Simulation summary

amorphous HfO2 film surface with an areal OH density of 6.7/nm², inhibitor layer of 1,3-dimethylimidazol-2-ylidene (bound by IMe + H* → C5H9N2*), 1.19 nm² cell; r²SCAN+rVV10 (remark: this method missed its lab check on layers' densities and losses; one more molecule would fit; one patch of a glass that a learned potential made); θ_sat, until sites run out or further molecules gain over 0.5 eV less than the first 0.8 molecules per nm²
CO2* → CO* + O* on Mo(110) precovered with 10.7 × 10¹⁴ CO cm⁻², 1.12 nm² cell; harmonic transition-state theory on RPBE//rev-vdW-DF2 (remark: any barrier to entering the layer is left out; the saddle is mainly another motion than the bond's breaking); log10 of the probability of reaction per impinging gas molecule at 300 °C, provided the layer does not block it -19.6
dissociation of an isolated RuO2Br molecule into RuO2 and Br⁻ upon capture of a free electron; ωB97M-V//ωB97X-D3(BJ) (remark: not checked against measurements); minimum energy thermochemically required for the reaction at 0 K -0.78 eV
non-crystalline In–Ga–Zn oxide with [In]:[Ga]:[Zn] = 2:2:1, Ga atom (bonded to 4 O; 3.72 Å from the defect) at interstitial H (charge -1; as H on metal; nearest metals In at 1.8 Å, In at 2.1 Å, Ga at 3.3 Å, Zn at 3.4 Å and In at 3.6 Å); DFT (r2SCAN) (remark: such values missed their lab check; a learned potential made the glass; usually not the lowest form at this charge); C_Q (e²qQ/h) of ⁷¹Ga -13.3 MHz; EFG asymmetry parameter η 0.19
a-GaZnO (Ga:Zn = 1:5), Zn atom (neighbours O at 1.91, 1.92 and 1.97 Å; nearest metal Ga at 2.76 Å; 1.77 Å from the defect) at an O vacancy (charge +1; the missing O was bonded to 2 Ga and 1 Zn; nearest metals Ga at 1.6 Å, Zn at 1.8 Å, Ga at 2.1 Å, Zn at 3.4 Å and Zn at 3.4 Å); LAK on r²SCAN geometries (remark: not checked against measurements; a learned potential made the glass; the isotropic part lacks core polarization; this form is never the stable one in HSE06); Fermi contact term a_iso for ⁶⁷Zn 43.1 MHz; ⁶⁷Zn hyperfine coupling Axx (smallest-magnitude principal value) 29.1 MHz; principal ⁶⁷Zn HFCC (middle in magnitude) 36.6 MHz; largest-magnitude ⁶⁷Zn A-tensor principal component 63.5 MHz
m-phase ZrO2(010) film between TiN(001) contacts with 5.5 added oxygen atoms per square nanometer, Ti atom (bonded to 1 O at 1.93 Å and 5 N at 2.06 to 2.24 Å; in the electrode's outer plane) in a stack; LAK ΔSCF on r²SCAN geometries (remark: atoms' shifts narrowly missed their lab check; one small model of the interface); Ti 2p3/2 binding energy relative to the Fermi level, calibrated to one measured line 455.85 eV; EB(Ti 2p) − mean EB(Ti 2p, electrode interior) 0.93 eV
the gas-phase dissociation InH2Cl⁻ → InH2⁻ + Cl; ωB97M-V//ωB97X-D3(BJ) (remark: not checked against measurements); 0 K dissociation energy 3.91 eV
P21/c ZrO2 co-doped with 3.12% Al and 3.12% Ga on the cation sublattice, charge-compensated by vacancies on 1.56% of O sites, stress-free, one quasi-random Zr30AlGaO63 cell; DFT (r2SCAN) (remark: not checked against measurements); energy relative to the polar orthorhombic Pca2_1 phase -46.8 meV per formula unit
amorphous Ta60Si15N25 (a-Ta60Si15N25), melt-quenched, atoms at rest; r²SCAN + Kubo-Greenwood on PBEsol geometries (remark: this method missed its lab check on glasses; a learned potential made the glass); ρ(T → 0) 203 μΩ·cm
B2 AlSc, (111) top surface, current in that plane and perpendicular to [10-1], single crystal with fully diffuse surfaces; r²SCAN + a Boltzmann size-effect model (remark: not checked against measurements; its bulk resistivity comes from a calculation that missed its lab check); ρ(295 K) of a square wire, w = h = 5 nm 53.6 μΩ·cm; ρ(295 K) of a square wire, w = h = 10 nm 33.7 μΩ·cm; ρ(295 K) of a square wire, w = h = 20 nm 23.7 μΩ·cm
*WO2F2 → *WOF2 + *O on t-WSi2(112) (tetragonal phase, Si-terminated); harmonic transition-state theory on RPBE//rev-vdW-DF2 (remark: the surface itself rearranges); log10 of the reverse rate coefficient in s⁻¹ per surface site at 300 °C, for unit coverages of the reacting species 9.5
transfer of one hydrogen atom from Co(CH2CHCH2)* to the surface, leaving Co(CH2CHCH)*, on Co/Si-terminated CoSi(100) with Si preadsorbed at an areal density of 15.4 nm⁻², 1.17 nm² cell; rev-vdW-DF2 (remark: this method missed its lab check on clean surfaces' barriers; the surface itself rearranges; the barrier may be too low, as DFT didn't follow the whole path); ΔΔE_TS (covered − clean, each vs. gas phase) -0.36 eV
Si (space group Fd-3m, cubic), undissociated 60° dislocation, Burgers vector 1/2⟨110⟩, line along ⟨110⟩, glide plane (111), core structure: glide set, with a 5/7 ring and its core atoms paired along the line, dipole array with cores 18 Å apart; HSE06 on r²SCAN geometries (remark: this method missed its lab check); HOMO position above bulk Ev, bulk bandgap 1.15 eV 0.23 eV; lowest unoccupied level relative to the bulk VBM (bulk band gap 1.15 eV) 0.73 eV
VSi2 (space group P6222, hexagonal), one H atom captured by the Si monovacancy, H next to 2 V and 1 Si; DFT (r2SCAN) (remark: rough, from a coarse k-mesh); relaxation volume ΔV_rel -1.9 Å^3
CH3CH2CH2CH3/NiSi(111) with mixed Ni/Si termination; rev-vdW-DF2 (remark: this method missed its lab check); energy of adsorption (negative = exothermic) -0.42 eV; formation energy w.r.t. CH4(g) + H2(g) 1.53 eV
the reaction cyclo[CCH2CH2CCHCH2CH2CH]* + O* → cyclo[CCCH2CH2CCHCH2CH2]* + OH* on Ir(211); r²SCAN+rVV10//rev-vdW-DF2 (remark: the same calculation in rev-vdW-DF2 missed its lab check; a much lower path may exist); transition-state energy relative to the separately adsorbed reactants 1.72 eV
amorphous InGaZnO4 of low density (5.24 g/cm³), O atom (bonded to 1 In and 2 Zn; to 1 In and 3 Zn without the defect; 3.91 Å from the defect) at interstitial H (charge +1; as a hydroxyl; nearest metals Zn at 2.4 Å, Zn at 2.4 Å, In at 2.7 Å, In at 2.7 Å and In at 2.7 Å); HSE06 on r²SCAN geometries (remark: such values missed their lab check; a learned potential made the glass); nuclear quadrupole coupling constant C_Q of ¹⁷O 4.36 MHz
MgCl2(10-14), reaction Mg(HCOO)* + Cl* + HCOOH(g) → Mg(HCOO)2* + HCl(g) at a top Mg atom (originally bonded to 5 Cl), 1.56 nm² cell; rev-vdW-DF2//r²SCAN+rVV10 (remark: not checked against measurements); reaction energy for uptake of the ligand -0.15 eV
amorphous TiO2 film surface with an areal OH density of 4.1/nm², reaction C4H9S* → C4H8 + S* + H* at a full inhibitor layer of butanethiol (bound by BuSH + OH* → C4H9S* + H2O; 2.7 per nm²), 1.46 nm² cell; transition-state theory on optB88-vdW//r²SCAN+rVV10 (remark: r2SCAN+rVV10 missed its lab check on layers' densities and losses; one patch of a glass that a learned potential made; other bonds change too; the loss may only thin the layer; with estimated vibrations); log10 of the net rate per site in s⁻¹ at 150 °C, for this reaction in the absence of competing ones -9.7; log10 of the net rate per site in s⁻¹ at 250 °C, for this reaction in the absence of competing ones -5.4; log10 of the net rate per site in s⁻¹ at 350 °C, for this reaction in the absence of competing ones -2.5; log10 of the net rate per site in s⁻¹ at 450 °C, for this reaction in the absence of competing ones -0.4
gaseous EtCpH, name: 1-ethylcyclopentadiene; ωB97M-V//ωB97X-D3(BJ); C 2p character of the orbital vacated on vertical ionization 95 %; H 1s character of the orbital vacated on vertical ionization 4 %; rms radius of the hole orbital for vertical ionization 1.8 Å
elementary step Al(N(CH3)2)3Cl* → Al(N(CH3)2)2Cl* + N(CH3)2* over the Al–Rh-terminated (110) surface of RhAl; harmonic transition-state theory on r²SCAN+rVV10//rev-vdW-DF2 (remark: the same calculation in rev-vdW-DF2 missed its lab check on barriers; the barrier may be too low, as DFT didn't follow the whole path); base-10 logarithm of the forward reaction rate constant in s⁻¹ at 200 °C 5.6; base-10 logarithm of the forward reaction rate constant in s⁻¹ at 300 °C 6.9; base-10 logarithm of the forward reaction rate constant in s⁻¹ at 400 °C 7.7; log10 of the reverse rate coefficient in s⁻¹ per surface site at 300 °C, for unit coverages of the reacting species 2.9
α-quartz SiO2 (space group P3221, trigonal), complex of a carbon-on-oxygen substitution and a boron-on-silicon substitution, in its lowest form at each charge; hybrid DFT (HSE06) (remark: the supercell may bias an open shell's anisotropy; not checked against measurements); Fermi level above EV at which the stable charge state changes between +1 and 0, for a hydrostatic volume change of -1.5% 3.412 eV; Fermi level above EV at which the stable charge state changes between +1 and 0, for a hydrostatic volume change of +1.5% 3.372 eV; CTL (+1/0) referenced to the valence band edge, -2% in-plane biaxial strain on (001) 3.443 eV; CTL (+1/0) referenced to the valence band edge, +2% in-plane biaxial strain on (001) 3.345 eV; (+1/0) charge transition level above the VBM at -1% strain under uniaxial stress along [100], most favorable defect orientation 3.415 eV; (+1/0) charge transition level above the VBM at +1% strain under uniaxial stress along [100], most favorable defect orientation 3.376 eV
gas-phase dissociative ionization e⁻ + MoCp2(OH)2 → MoCp2(OH) + OH⁺ + 2 e⁻; r²SCAN-D4//ωB97X-D3(BJ) (remark: not checked against measurements); minimum energy thermochemically required for the reaction at 0 K 16.04 eV
splitting of a free, rearranged CHBr3⁺ ion into neutral CBr3 and a singly charged hydrogen cation; ωB97M-V//ωB97X-D3(BJ) (remark: not checked against measurements); 0 K dissociation energy 7.33 eV